Calculated properties

We ran PBEsol on an oxygen dopant on a fluorine site in cubic thallium hexafluorogermanate (Tl2GeF6) in Fm-3m, #225 (on 1 of 24 sublattice sites) and found that its net μ_spin per cell is 1 μB and its maximum local spin moment is 0.455 μB.
We ran vdW-DF on a germanium dopant on an aluminum site in orthorhombic perovskite scandium aluminate (with 12.5% germanium) and found that its net μ_spin per cell is 0.999 μB and its maximum local spin moment is 0.306 μB.
We ran r2SCAN on Er substituting for La in rhombohedral LaAlO3 in R-3c (1 in 8) and found that its net μ_spin per cell is 3 μB and its maximum local spin moment is 2.937 μB.
We ran PBEsol on an iridium dopant on a germanium site in orthorhombic magnesium germanium nitride in Pna2_1, #33 (on 1 of 8 sublattice sites) and found that its net μ_spin per cell is 1 μB and its maximum local spin moment is 0.442 μB.
We ran PBEsol on a neutral He interstitial in LiSrCuF6 in P312 (27-atom cell) and found that its net μ_spin per cell is 6 μB and its maximum local spin moment is 1.131 μB.
When a cadmium dopant on a manganese site in monoclinic SrMnF5 in C2/c, #15 (on 1 of 4 sublattice sites) is calculated with LDA (remark: not the ground state), the net μ_spin per cell is 11 μB and the maximum local spin moment is 3.287 μB.
We ran MS1 on the neutral vanadium vacancy (8-fold site) in orthorhombic trivanadium heptoxide (V3O7) in Pmmn, #59 (40 atoms per supercell) and found that its net μ_spin per cell is 0.999 μB and its maximum local spin moment is 0.727 μB.
When Sb substituting for Pt in Sr3ZnPtO6 in R-3c (1 in 4) is calculated with r2SCAN, the net μ_spin per cell is 1 μB and the maximum local spin moment is 0.285 μB.